{"formula": "rhombohedral ThOHCl", "sg": "R3̄m, rhombohedral", "case": "atomically thin sheet, N = 2 layers", "xc": "rVV10", "orientationally averaged effective hole mass (harmonic average) [m_0]": 3.250}
{"formula": "monoclinic TiRuO₃", "sg": "P2₁/m, monoclinic", "xc": "rev-vdW-DF2", "remark": "doubtful", "orientationally averaged effective hole mass (harmonic average) [m_0]": 5.864}
{"formula": "monoclinic ordered As₂Te₀.₅S₂.₅", "sg": "Cm, monoclinic", "xc": "r²SCAN+D3(BJ)", "orientationally averaged effective hole mass (harmonic average) [m_0]": 0.476, "mixing energy relative to As₂Te₃ and As₂S₃ in the C2/m structure [meV per atom]": 11.49}
{"formula": "Cs2HOCl", "sg": "P21/m", "xc": "r²SCAN+rVV10", "remark": "doubtful", "orientationally averaged effective hole mass (harmonic average) [m_0]": 3.683}
{"formula": "trigonal YSiTe₃", "sg": "P3̄1m, trigonal", "case": "atomically thin sheet, number of layers: 1", "xc": "r²SCAN+D3(BJ)", "orientationally averaged effective hole mass (harmonic average) [m_0]": 0.261}
{"formula": "Mg2SnGe2O8", "sg": "C2/m", "xc": "MS2", "orientationally averaged effective hole mass (harmonic average) [m_0]": 2.843}
{"formula": "orthorhombic BeCd₂Te₃", "sg": "Cmc2₁, orthorhombic", "xc": "DFT-r2SCAN", "orientationally averaged effective hole mass (harmonic average) [m_0]": 0.305}
{"formula": "triclinic ordered H₂Al₀.₅In₀.₅Cl₅", "sg": "P1, triclinic", "xc": "DFT (LDA)", "remark": "doubtful", "orientationally averaged effective hole mass (harmonic average) [m_0]": 2.250}